According to r2SCAN meta-GGA, Mg on Ga's site at the Ga core of the 90° Shockley partial in GaSb [F-43m] (Burgers vector 1/6⟨112⟩, line along ⟨110⟩, glide plane (111), core structure: glide set, with the double-period reconstruction, one defect per 17.3 Å of line) (remark: not checked against measurements; includes the potential of a charged line, which depends on the cell) has a charge transition level ε(0/-1) at the dislocation core, relative to the bulk VBM of 0.11 eV. At the HSE06 on r2SCAN geometries level, Cr replacing Ga at an edge-type threading dislocation with an a-type Burgers vector in gallium nitride (GaN) [P63mc] (Burgers vector 1/3⟨11-20⟩, line along [0001], glide plane (1-100), core structure: 8 ring, one defect per 10.4 Å of line) (remark: not checked against measurements) shows a 0/-1 charge-state transition energy in the bulk crystal, away from the dislocation, referenced to the bulk valence band edge of 3.01 eV. According to r2SCAN meta-GGA, Cu on Si's site at the Si core of the Frank partial of vacancy type in SiC [P63mc] (4H polytype, Burgers vector 1/4[0001], line along ⟨11-20⟩, fault plane (0001), lowest core structure found, one defect per 12.3 Å of line) (remark: not checked against measurements) has a charge transition level ε(0/-1) at the dislocation core, relative to the bulk VBM of 1.10 eV, a +1/0 charge-state transition energy in the bulk crystal, away from the dislocation, referenced to the bulk valence band edge of 0.01 eV, a 0/-1 charge-state transition energy in the bulk crystal, away from the dislocation, referenced to the bulk valence band edge of 0.97 eV, a -1/-2 charge-state transition energy in the bulk crystal, away from the dislocation, referenced to the bulk valence band edge of 1.63 eV and a -2/-3 charge-state transition energy in the bulk crystal, away from the dislocation, referenced to the bulk valence band edge of 2.35 eV. According to r2SCAN meta-GGA, interstitial lithium atom at a 30° Shockley partial dislocation in carbon (C) [Fd-3m] (Burgers vector 1/6⟨112⟩, line along ⟨110⟩, glide plane (111), core structure: glide set, with its core atoms paired along the line, one defect per 10.1 Å of line) (remark: not checked against measurements) has a charge transition level ε(+1/0) at the dislocation core, relative to the bulk VBM of 2.89 eV and a charge transition level ε(0/-1) at the dislocation core, relative to the bulk VBM of 3.22 eV. According to r2SCAN meta-GGA, indium on the boron sublattice at the As-core 90° Shockley partial dislocation in boron arsenide (BAs) [F-43m] (Burgers vector 1/6⟨112⟩, line along ⟨110⟩, glide plane (111), core structure: glide set, with the double-period reconstruction, one defect per 13.5 Å of line) (remark: not checked against measurements; includes the potential of a charged line, which depends on the cell) has a charge transition level ε(0/-2) at the dislocation core, relative to the bulk VBM of 0.47 eV. According to HSE06 on r2SCAN geometries, O interstitial at the c-type screw TD in aluminum nitride (AlN) [P63mc] (pure screw, b = [0001] along its own line, minimum-energy core found, single defect in a cell 10.0 Å long along the line) (remark: not checked against measurements) has a 0/-2 charge-state transition energy in the bulk crystal, away from the dislocation, referenced to the bulk valence band edge of 3.32 eV. According to r2SCAN meta-GGA, Au on Al's site at the Al core of the 90° Shockley partial in AlSb [F-43m] (Burgers vector 1/6⟨112⟩, line along ⟨110⟩, glide plane (111), core structure: glide set, with the double-period reconstruction, one defect per 17.5 Å of line) (remark: not checked against measurements) has a +1/0 charge-state transition energy in the bulk crystal, away from the dislocation, referenced to the bulk valence band edge of 0.03 eV, a 0/-1 charge-state transition energy in the bulk crystal, away from the dislocation, referenced to the bulk valence band edge of 0.32 eV and a -1/-2 charge-state transition energy in the bulk crystal, away from the dislocation, referenced to the bulk valence band edge of 0.65 eV.